gaseous AlHPh (name: hydrido(phenyl)aluminium) was studied in ωB97X-D3(BJ), where its zero-point vibrational energy equals 2.645 eV. Within ωB97X-D3(BJ), gaseous FeS2⁺ (quartet, rearranged, cation of: iron disulfide) is found to have a zero-point vibrational energy of 0.080 eV. Within ωB97X-D3(BJ), gaseous RhCl2⁻ (triplet, anion of: rhodium dichloride) is found to have a zero-point vibrational energy of 0.047 eV. Within ωB97X-D3(BJ), gaseous AsO2F (name: fluorodioxoarsenic) is found to have a zero-point vibrational energy of 0.233 eV. gaseous SiCpF (name: (cyclopentadienyl)fluorosilicon) was studied in ωB97X-D3(BJ), where its zero-point vibrational energy equals 2.370 eV. Within ωB97X-D3(BJ), gaseous P(O)H2⁺ (singlet, cation of: dihydridooxophosphorus) is found to have a zero-point vibrational energy of 0.562 eV. Within ωB97X-D3(BJ), gaseous FeF2(CO)⁺ (sextet, cation of: carbonyldifluoroiron) is found to have a zero-point vibrational energy of 0.312 eV, a minimum harmonic frequency ω_min of 49 cm^-1 and a maximum harmonic wavenumber ν̃_max of 2387 cm^-1. Within ωB97X-D3(BJ), gaseous CFCl2Br⁻ (doublet, anion of: bromodichlorofluoromethane) is found to have a zero-point vibrational energy of 0.236 eV, a minimum harmonic frequency ω_min of 65 cm^-1 and a maximum harmonic wavenumber ν̃_max of 1083 cm^-1. Within ωB97X-D3(BJ), gaseous AsHI (name: hydridoiodoarsenic) is found to have a zero-point vibrational energy of 0.201 eV. Within ωB97X-D3(BJ), gaseous CH2Ph (name: benzyl radical) is found to have a zero-point vibrational energy of 3.148 eV. gaseous AgCl(NH3)⁻ (doublet, in loosely held pieces, anion of: amminechlorosilver) was studied in ωB97X-D3(BJ), where its zero-point vibrational energy equals 0.996 eV, its minimum harmonic frequency ω_min equals 45 cm^-1 and its maximum harmonic wavenumber ν̃_max equals 3594 cm^-1. gaseous Si(OH)(OtBu)2 (name: bis(tert-butoxo)(hydroxo)silicon) was studied in ωB97X-D3(BJ), where its zero-point vibrational energy equals 7.317 eV.